DFT results

| crystal | case | method | result |
|---|---|---|---|
| the gas-phase reaction MoOCl4 + Si(NH2)(OSiH3)3 → MoO(NH2)Cl3 + SiCl(OSiH3)3 | second reactant: a molecular model of an amino group on oxide; surface modeled: silicon oxynitride | ωB97X-D3(BJ) | activation entropy at 298 K and 1 bar (from separated reactants, singlet path) -243.8 J/(mol K); zero-point contribution to the activation enthalpy (from separated reactants, singlet path) 12.4 kJ/mol |
| gas-phase silylation reaction TiI4 + SiHCl3 → Ti(SiCl3)I3 + HI | - | ωB97X-D3(BJ) | activation entropy at 298 K and 1 bar (from separated reactants, singlet path) -151.6 J/(mol K); zero-point contribution to the activation enthalpy (from separated reactants, singlet path) -7.8 kJ/mol |
| gas-phase proton-transfer reaction SiCl4 + HCOOH → SiCl3OCHO + HCl | - | ωB97X-D3(BJ) | activation entropy at 298 K and 1 bar (from separated reactants, singlet path) -166.6 J/(mol K); zero-point contribution to the activation enthalpy (from separated reactants, singlet path) -3.9 kJ/mol |
| the gas-phase silylation TaCl5 + SiH4 → Ta(SiH3)Cl4 + HCl | - | ωB97X-D3(BJ) | activation entropy at 298 K and 1 bar (from separated reactants, singlet path) -128.8 J/(mol K); zero-point contribution to the activation enthalpy (from separated reactants, singlet path) -1.4 kJ/mol |
| gas-phase protolysis Cu(hfac)(vtms) + HCl → Cu(vtms)Cl + Hhfac | Hhfac: hexafluoroacetylacetone (enol), hfac: hexafluoroacetylacetonate, vtms: vinyltrimethylsilane, SiC5H12 | ωB97X-D3(BJ) | activation entropy at 298 K and 1 bar (from separated reactants, singlet path) -155.4 J/(mol K); zero-point contribution to the activation enthalpy (from separated reactants, singlet path) 0.9 kJ/mol |
| gas-phase reaction HfCp2Cl2 + Si(OH)(CH3)(OSiH3)2 → Hf(OSi(CH3)(OSiH3)2)Cp2Cl + HCl | second reactant: a molecular model of a silanol beside a methyl; surface modeled: a low-k organosilicate | ωB97X-D3(BJ) | activation entropy at 298 K and 1 bar (from separated reactants, singlet path) -232.4 J/(mol K); zero-point contribution to the activation enthalpy (from separated reactants, singlet path) -0.9 kJ/mol |
| gas-phase oxidative addition IrCp(CO) + H2O → IrHCp(OH)(CO) | - | ωB97X-D3(BJ) | activation entropy at 298 K and 1 bar (from separated reactants, singlet path) -163.5 J/(mol K); zero-point contribution to the activation enthalpy (from separated reactants, singlet path) 0.0 kJ/mol |
| the gas-phase reaction Hf(CH3)2Cp2 + cyclo[OSiH2OSiH2] → Hf(OSiH2OSiH2(cyclo[CHCHCHCHCH]))(CH3)2Cp | second reactant: a molecular model of a siloxane ring of two Si; surface modeled: silica | ωB97X-D3(BJ) | activation entropy at 298 K and 1 bar (from separated reactants, singlet path) -180.5 J/(mol K); zero-point contribution to the activation enthalpy (from separated reactants, singlet path) 1.7 kJ/mol |
| gas-phase reaction SiCl3(CH2CH2CH3) + B(OH)(OSiH3)2 → SiCl2(CH2CH2CH3)(OB(OSiH3)2) + HCl | second reactant: a molecular model of boron's hydroxyl; surface modeled: silica | ωB97X-D3(BJ) | activation entropy at 298 K and 1 bar (from separated reactants, singlet path) -195.9 J/(mol K); zero-point contribution to the activation enthalpy (from separated reactants, singlet path) -1.1 kJ/mol |
| gas-phase oxidative addition Ru(C2H5)Cp(CO) + SiH2Cl2 → Ru(SiH2Cl)(C2H5)CpCl(CO) | - | ωB97X-D3(BJ) | activation entropy at 298 K and 1 bar (from separated reactants, singlet path) -188.2 J/(mol K); zero-point contribution to the activation enthalpy (from separated reactants, singlet path) 8.2 kJ/mol |
| gas-phase reaction Al(CH3)3 + B(OH)(OSiH3)2 → Al(OB(OSiH3)2)(CH3)2 + CH4 | second reactant: a molecular model of boron's hydroxyl; surface modeled: silica | ωB97X-D3(BJ) | activation entropy at 298 K and 1 bar (from separated reactants, singlet path) -174.6 J/(mol K); zero-point contribution to the activation enthalpy (from separated reactants, singlet path) -4.3 kJ/mol |
| gas-phase addition of CH3OH to MoOCl3 to form Mo(CH3O)(OH)Cl3 | - | ωB97X-D3(BJ) | activation entropy at 298 K and 1 bar (from separated reactants, doublet path) -176.3 J/(mol K); zero-point contribution to the activation enthalpy (from separated reactants, doublet path) -5.4 kJ/mol |
| the gas-phase reaction MoOCl4 + HOSiH2OSiH2OH → MoO(OSiH2OSiH2OH)Cl3 + HCl | path: proton relay through the neighboring OH; second reactant: a molecular model of a pair of neighbouring silanols; surface modeled: silica | ωB97X-D3(BJ) | activation entropy at 298 K and 1 bar (from separated reactants, singlet path) -219.9 J/(mol K); zero-point contribution to the activation enthalpy (from separated reactants, singlet path) -1.0 kJ/mol |
| gas-phase proton-transfer reaction SiH2Cl2 + N2H4 → SiHCl2NHNH2 + H2 | - | ωB97X-D3(BJ) | activation entropy at 298 K and 1 bar (from separated reactants, singlet path) -161.0 J/(mol K); zero-point contribution to the activation enthalpy (from separated reactants, singlet path) -7.2 kJ/mol |
| gas-phase silylation Al(CH3CH(CH3)O)(CH3)2 + SiH4 → Al(SiH3)(CH3)2 + CH3CH(CH3)OH | - | ωB97X-D3(BJ) | activation entropy at 298 K and 1 bar (from separated reactants, singlet path) -153.9 J/(mol K); zero-point contribution to the activation enthalpy (from separated reactants, singlet path) -0.4 kJ/mol |
| gas-phase silylation reaction SiH2Cl2 + SiHCl3 → SiHCl2SiCl3 + H2 | - | ωB97X-D3(BJ) | activation entropy at 298 K and 1 bar (from separated reactants, singlet path) -153.6 J/(mol K); zero-point contribution to the activation enthalpy (from separated reactants, singlet path) -5.0 kJ/mol |
| vapor-phase ligand metathesis of RuF5 with Si2H6 giving RuHF4 and SiH3SiH2F | - | ωB97X-D3(BJ) | activation entropy at 298 K and 1 bar (from separated reactants, quartet path) -161.4 J/(mol K); zero-point contribution to the activation enthalpy (from separated reactants, quartet path) 6.7 kJ/mol |
| gas-phase protolysis Ir(C2H4)2Cp + CH3OH → Ir(C2H4)2(CH3O) + CpH | - | ωB97X-D3(BJ) | activation entropy at 298 K and 1 bar (from separated reactants, singlet path) -184.2 J/(mol K); zero-point contribution to the activation enthalpy (from separated reactants, singlet path) -4.7 kJ/mol |
| gas-phase reaction MoOF4 + Si(OH)2(OSiH3)2 → Mo(OSi(OH)(OSiH3)2)(OH)F4 | second reactant: a molecular model of a geminal silanol; surface modeled: silica | ωB97X-D3(BJ) | activation entropy at 298 K and 1 bar (from separated reactants, singlet path) -193.2 J/(mol K); zero-point contribution to the activation enthalpy (from separated reactants, singlet path) -5.3 kJ/mol |
| gas-phase reaction MoOF4 + Si(NH2)(OSiH3)3 → MoO(NH2)F3 + SiF(OSiH3)3 | second reactant: a molecular model of an amino group on oxide; surface modeled: silicon oxynitride | ωB97X-D3(BJ) | activation entropy at 298 K and 1 bar (from separated reactants, singlet path) -229.6 J/(mol K); zero-point contribution to the activation enthalpy (from separated reactants, singlet path) 11.2 kJ/mol |
| gas-phase reaction Hf(CH3)2Cp2 + B(OH)(OSiH3)2 → Hf(OB(OSiH3)2)(CH3)Cp2 + CH4 | second reactant: a molecular model of boron's hydroxyl; surface modeled: silica | ωB97X-D3(BJ) | activation entropy at 298 K and 1 bar (from separated reactants, singlet path) -218.5 J/(mol K); zero-point contribution to the activation enthalpy (from separated reactants, singlet path) 1.5 kJ/mol |
| TiI4 + SiF2 → Ti(SiF2I)I3 (insertion, gas phase) | - | ωB97X-D3(BJ) | activation entropy at 298 K and 1 bar (from separated reactants, singlet path) -144.6 J/(mol K); zero-point contribution to the activation enthalpy (from separated reactants, singlet path) 1.8 kJ/mol |
| gas-phase protolysis Ru(C2H5)Cp(CO)2 + HI → RuCpI(CO)2 + C2H6 | - | ωB97X-D3(BJ) | activation entropy at 298 K and 1 bar (from separated reactants, singlet path) -150.7 J/(mol K); zero-point contribution to the activation enthalpy (from separated reactants, singlet path) -0.4 kJ/mol |
| gas-phase silylation reaction Al(CH3)3 + SiHCl3 → Al(SiCl3)(CH3)2 + CH4 | - | ωB97X-D3(BJ) | activation entropy at 298 K and 1 bar (from separated reactants, singlet path) -162.1 J/(mol K); zero-point contribution to the activation enthalpy (from separated reactants, singlet path) 1.2 kJ/mol |